Compound	Symmetry	Functional	Mean distance between the niobium site and the 6 closest atoms [Å]
monoclinic NbCr2MnO8	Cm, monoclinic	r2SCAN meta-GGA	1.984
monoclinic NbWCo3	Cc, monoclinic	DFT (PBEsol)	2.514
monoclinic Mg2Nb3O8	C2/m, monoclinic	r2SCAN meta-GGA	2.063
monoclinic Nb2ReS3Se3	Cm, monoclinic	r2SCAN+rVV10	2.509
monoclinic ScHf2NbC4	P2/m, monoclinic	r2SCAN meta-GGA	2.268
monoclinic BaSrLaNbO6	Cm, monoclinic	HSE06 hybrid DFT	1.995
monoclinic Sr2Nb3O8	C2/m, monoclinic	r2SCAN meta-GGA	2.081
monoclinic NbW2S6	Cm, monoclinic	r2SCAN+D3(BJ)	2.451
monoclinic Sr2ZrNbO6	C2/m, monoclinic	r2SCAN meta-GGA	2.025
monoclinic WNbSSe3	C2/m, monoclinic	r2SCAN+D3(BJ)	2.555
HfNbSnS6	Cm	rev-vdW-DF2	2.490
monoclinic HfNb2CrC4	C2/m, monoclinic	r2SCAN meta-GGA	2.230